tetragonal Ti2FeCoSb2(110) surface in I-42d, No. 122, 4.1 Å film by WC (remark: doubtful) → workfunction 3.92 eV
RhPtNi2 in P4mm, (110) surface, 3.8 Å film by r2SCAN (remark: doubtful) → workfunction 5.14 eV
hexagonal Zr6IrSb2 in P-62m, No. 189 by r2SCAN → DOS within ~0.4 eV of E_F 0.747 states/eV per atom
Y8CoCu3S4 in Cm by r2SCAN → mass density 5.308 g/cm3, average nearest-neighbor distance 2.709 angstrom, a-axis length 7.718 angstrom, unit-cell edge length b 7.876 angstrom, c-axis length 11.37 angstrom, ∠(a, c) of the conventional cell 99.77 deg
InAl2B2As5 in Cm, (010) surface, 3.8 Å film by PBEsol → ionization energy 5.41 eV
tetragonal CdZn3S2Se2 in P-4m2, No. 115, neutral interstitial Cd, 32-atom cell, from the pure elements by HSE06 (remark: doubtful: it includes the strain energy of another functional's geometry) → formation energy 3.85 eV
cubic V4SbSe8 in F-43m, No. 216 by PBEsol (remark: without LO-TO splitting) → highest Γ-point phonon frequency 338 cm-1
trigonal Zr6SiSb2 in P31m, No. 157 by HSE06 → DOS within ~0.4 eV of E_F 0.385 states/eV per atom
NbGe2 in P3212, V substituting for Nb, 1 in 9 by vdW-DF3-opt1 (remark: doubtful: it includes the strain energy of another functional's geometry) → energy of substitution 0.69 eV
monoclinic TiPd in P21/m, No. 11 by PBEsol → DOS within ~0.2 eV of E_F 1.077 states/eV per atom, average Fermi velocity 2.956 10⁵ m/s
orthorhombic BaCu3O4 in Cmmm, No. 65, Cu-site Li (site 1 of 2), 8.33% Li by r2SCAN+D4 → M_tot per cell 4 μB, maximum site-projected spin moment 0.538 μB
Rb2CaZn2Se2S2 in Cm by LDA (remark: doubtful) → hole effective mass m_h* harmonically averaged over directions 0.726 m_e